Computed values

crystal  space group  system  functional  remark  defect-induced change in the 2p binding energy of one silicon atom 1.3 Å from the center of the defect (initial-state model, relative to the perfect crystal) [eV]  defect-induced change in the 2p binding energy of one silicon atom 2.6 Å from the center of the defect (initial-state model, relative to the perfect crystal) [eV]  defect-induced change in the 2p binding energy of one silicon atom 2.9 Å from the center of the defect (initial-state model, relative to the perfect crystal) [eV]  defect-induced change in the 2p binding energy of one silicon atom 3.0 Å from the center of the defect (initial-state model, relative to the perfect crystal) [eV]  defect-induced change in the 2p binding energy of one silicon atom 3.1 Å from the center of the defect (initial-state model, relative to the perfect crystal) [eV]  defect-induced change in the 2p binding energy of one silicon atom 3.2 Å from the center of the defect (initial-state model, relative to the perfect crystal) [eV]
diamond cubic Si  Fd-3m  As on Si's site next to interstitial C, charge +1  r²SCAN  such values missed their lab check; one k-point can split like atoms by about 0.3 eV; the frozen core may make Si's shifts 10 to 20% too large  0.83  0.71  0.45  0.77  0.81  0.15